With PBE0-D3(BJ)/SMD//B3LYP-D4 with 12 explicit outer waters, we obtain for the reaction [Hf(OH)4(H2O)2] + C6H9NO6 ⇌ [Hf(C6H6NO6)(OH)(H2O)3] + 2 H2O in aqueous solution (ligand, in any protonation state: nitrilotriacetate) (remark: not checked against measurements, and ωB97M-V/SMD's mean absolute error on binding constants is 2.5 log units; a structure keeps a stray imaginary mode) a decimal logarithm of the equilibrium constant K at 25 °C of 15.6. Calculations on the recoil ejection of HfF3 from the surface of monoclinic HfO2(001) fluorinated with 7.6 bridging F per nm², then with O replaced by 2 F at a density of 0.9 per nm² (outward-normal kick to the whole HfF3 group incl. shared ligands, 4 Hf-O and 3 F-Hf bonds to the surface, Hf 2.30 Å below the highest atom, 1.06 nm² cell, 0 K, one trajectory, 23.94 eV recoil, departing fragment = kicked atoms plus ligands that stayed on them, minus any that broke away) with r2SCAN molecular dynamics (remark: may be off, as the trajectory didn't conserve energy well) yield an upward displacement of the departing fragment at t = 276.93 fs of 6.50 angstrom. Calculations on 2H-MoSe2 (P63/mmc) with Os on 4.17% of the Mo sites (6.7×10²⁰ cm⁻³) (bulk layered crystal, periodic array of neutral dopants, at the undoped r2SCAN+rVV10 lattice, site symmetry mm2, no spin-orbit coupling) with TASK on r2SCAN+rVV10 geometries (remark: not checked against measurements; another form is close in energy, and other methods may prefer it) yield a height of the conduction valley at 0.25 of the K-to-H distance above the conduction band minimum in the pristine host of 0.032 eV, a doping-induced change in the energy of the electron valley at 0.25 along the K→H line above the conduction band edge of -0.065 eV, an undoped-host depth of the valence-band extremum at K below the valence-band edge of 0.330 eV and a doping-induced change in the depth of the K valence valley below the VBM of -0.023 eV. With LAK on r2SCAN geometries, we obtain for a Zn atom (bonded to 4 O; 3.32 Å from the defect) at interstitial H (charge -1; as H on metal; nearest metals Zn at 1.6 Å, Zn at 1.7 Å, Zn at 2.4 Å, Zn at 2.5 Å and In at 3.1 Å) in amorphous InZnO_x (In/Zn = 1/5) (remark: such values missed their lab check; a learned potential made the glass; usually not the lowest form at this charge; the sign means little, as η is near 1) a ⁶⁷Zn quadrupolar coupling constant C_Q of 25.8 MHz. Calculations on the band of the O-H stretch of weakly hydrogen-bonded OH bonded to Ga and In (one mode per cell) at the reacting site after the step O-Si(SiCl3)Cl2* + H2O → O-Si(SiCl3)Cl(OH)* + HCl (earlier: Si2Cl6 binds at O-H and loses Cl as HCl; SiCl3 = trichlorosilyl) on amorphous InGaZnO4 surface carrying 6.9 × 10¹⁴ OH/cm² (1.2 nm² surface cell) with r2SCAN+rVV10 (remark: not checked against measurements; one small patch, and a learned potential made the glass; the product may have lower forms) yield an out-of-plane IR intensity per cell of 32 km/mol. Calculations on Sn substituting for Cu at the coincidence interface of Al-terminated θ-CuAl2(001) with two sheets of graphene (one solute atom per 1.08 nm², matched at 3:20 surface cells, rotated by 15°, graphene strained by 3.5% and -0.4%) with rev-vdW-DF2 (remark: the same calculation in r2SCAN missed its lab check; an idealized interface, with no sites tried inside the graphene) yield a Rice-Wang ΔW_sep per solute, solute retained on the cleaved CuAl2 surface (< 0 embrittling) of -0.28 eV. Calculations on a vacancy–vacancy defect pair (V_O–V_O) in rutile germanium(IV) oxide (P4_2/mnm, tetragonal) (charge +1, spin 1/2, about C2h symmetry, nucleus: O with 3 Ge at 1.87 to 1.88 Å, 4.36 Å from the atom with the most spin, mean of 4 alike) with r2SCAN on HSE06 geometries yield an eQV_zz/h at the ¹⁷O nucleus of 7.74 MHz and an atomic spin population (Voronoi partitioning) of 0.004 electrons. With PBEsol on r2SCAN geometries, we obtain for substitutional Ge on the Ru site in Ru2Al3 (I4/mmm, tetragonal) (chemical potentials bounded by the elemental phases or spontaneous vacancy formation, competing compounds not considered) (remark: not checked against measurements) a dissolution energy of Ge from bulk Ge (Ru-rich) of 2.09 eV and a dissolution energy of Ge from bulk Ge (Al-rich) of 0.41 eV. With rev-vdW-DF2//r2SCAN+rVV10, we obtain for the reaction 1/2 F2(g) → F(surface) on initially clean HfN(100) after adsorption of 2.5 F atoms per nm² (0.81 nm² supercell) (remark: not checked against measurements) an avg. reaction energy, zero to current coverage of -5.14 eV and an incremental reaction energy, averaged from 1.2 per nm² up to this coverage of -5.12 eV. Calculations on an O atom (bonded to 2 Si at 1.64 to 1.66 Å and 1 Hf at 2.64 Å; 3.7 Å from the defect's centre; 1.1 Å into the amorphous SiO2 from the interface) at an O vacancy with added 2 H (charge 0; 0.3 Å into the amorphous SiO2 from the interface) in a stack of monoclinic HfO2(001) on amorphous SiO2 with HSE06 ΔSCF (remark: atoms' shifts narrowly missed their lab check; one small model of the interface; atoms move off their sites; includes this model's interface dipole) yield an O 1s XPS chemical shift from the mean line inside the monoclinic HfO2 layer of the defect-free stack of 1.99 eV. With DFT-HSE06, we obtain for a Li–S defect pair (Li_Ga–S_O) in beta-gallium sesquioxide (lowest formation energy configuration for each q) (remark: its two charges lie on unlike sites or axes; not checked against measurements) a (0/2+) charge transition level above the VBM of 2.45 eV, a ∂(ε(+2/0) − E_VBM)/∂P of -15 meV/GPa and a d(E_C − E_T)/dp, +2/0 level of 62 meV/GPa. With DFT-HSE06, we obtain for a Ge–H defect pair (Ge_C–H_i) in diamond (carbon) (N↑ − N↓ equivalent to 1 μB at q = 0 and 0 μB at q = -1, higher-lying local minimum at q = 0) (remark: the pair isn't bound at some charges; such values missed their lab check) a PL FWHM (0 K, electron capture, initial charge 0) of 0.27 eV and an emission bandwidth at 0 K for hole capture by a center of charge -1 of 0.24 eV.